Simulation summary

PBE0-D3(BJ) on r2SCAN+rVV10 geometries gives the reaction Si-Si + H2O → Si-OH + H-Si of one molecule with one Si-Si bond in amorphous SiOₓ with x = 1.5 (modelled as Si44O66) (at one 2.31 Å bond picked as typical, with the attacked Si bonded to 1 O and 3 Si, and the leaving Si to 3 O and 1 Si at angles of 105°, 111° and 116° to the bond) (remark: barely checked against measurements; the glass is a bond-switching model; other bonds change too; probably about 0.2 eV too low, to judge by coupled cluster on molecules) a transition-state energy (relative to the free gas and the empty glass) of 2.05 eV and an activation barrier (from the molecule's lowest state beside the bond) of 2.59 eV.